We ran r2SCAN+rVV10 on Co substituting for Sn in 2H-SnS2 [P-3m1] (1 in 9) and found that its lattice constant a is 3.644 Å, its lattice constant c is 5.697 Å, its mean distance from the doped site to its 6 nearest neighbours is 2.307 Å and its change in volume per atom is -5.344 %.